First-principles data

r2SCAN+rVV10 gives a freestanding sheet of trigonal Ni2Al2Se5 in P-3m1, No. 164 (number of layers: 1) (remark: not the ground state; doubtful) a DOS near EF (about ±0.2 eV) of 0.382 states/eV per atom.

DFT-PBEsol gives hexagonal Pd3In(0001) in P6_3/mmc, No. 194 (slab thickness = 6.8 Å) (remark: doubtful) a DOS near EF (about ±0.2 eV) of 0.882 states/eV per atom.

DFT-HSE06 predicts that cubic V2CrMn in Fm-3m, No. 225 has a DOS near EF (about ±0.2 eV) of 0.594 states/eV per atom and an avg. Fermi velocity vF of 5.217 10⁵ m/s.

DFT-PBEsol gives tetragonal Ti5Ru4Ga(110) in P4/mmm, No. 123 (slab thickness = 8.7 Å) a DOS near EF (about ±0.2 eV) of 0.773 states/eV per atom.

DFT-PBEsol gives rhombohedral Y4RuCu2Zn(11-20) in R-3m, No. 166 (slab thickness = 7.3 Å) a DOS near EF (about ±0.2 eV) of 0.790 states/eV per atom.

DFT (LDA) gives tetragonal Pt4In in I4/m, No. 87 a DOS near EF (about ±0.2 eV) of 1.050 states/eV per atom.

r2SCAN+SOC predicts that the (100) surface of Ta5Mo in C2/m (14.7 Å film) has a DOS near EF (about ±0.2 eV) of 0.862 states/eV per atom.

DFT-HSE06 gives orthorhombic Fe4Co4PtNi(010) in Amm2, No. 38 (slab thickness = 5.4 Å) a DOS near EF (about ±0.2 eV) of 0.238 states/eV per atom, a spin polarisation in the vicinity of the Fermi level of -18.80 % and a maximum atom-resolved spin moment of 3.436 Bohr magnetons.

HSE12s predicts that a film, in (10-10) orientation, of Ca2Pd4InSn (t ≈ 8 Å, outermost Ca atoms replaced with Eu) has a DOS near EF (about ±0.2 eV) of 0.417 states/eV per atom, a spin polarisation in the vicinity of the Fermi level of -1.81 % and a maximum atom-resolved spin moment of 6.999 Bohr magnetons.

vdW-DF-cx predicts that a (101) film of Sc3PdGa2 (about 9 Å thick ({310} on the underlying cubic axes), with Pb for the outermost Ga) has a DOS near EF (about ±0.2 eV) of 0.720 states/eV per atom.

PBEsol+D3 predicts that a (0001) film of Ag4Cu (about 11 Å thick ({111} on the underlying cubic axes), with Au for the outermost Ag) has a DOS near EF (about ±0.2 eV) of 0.293 states/eV per atom.

BEEF-vdW predicts that the (101) surface of Au8Al in I4/mmm (14.4 Å film) has a DOS near EF (about ±0.2 eV) of 0.350 states/eV per atom.

HISS predicts that tetragonal Mo3Cr(110) in P4/mmm, No. 123 (slab thickness = 6.5 Å) (remark: doubtful) has a DOS near EF (about ±0.2 eV) of 0.604 states/eV per atom.

DFT-HSE06 gives Mn2AuC in R-3m a DOS near EF (about ±0.2 eV) of 0.308 states/eV per atom, a spin polarisation in the vicinity of the Fermi level of -42.20 % and a maximum atom-resolved spin moment of 2.991 Bohr magnetons.

vdW-DF3-opt2 predicts that a freestanding sheet of orthorhombic TaMoS4 in Pmma, No. 51 (3 monolayers) has a DOS near EF (about ±0.2 eV) of 0.476 states/eV per atom.

DFT (LDA) predicts that rhombohedral Ti4C3Bi(11-20) in R-3m, No. 166 (slab thickness = 7.9 Å) has a DOS near EF (about ±0.2 eV) of 0.674 states/eV per atom.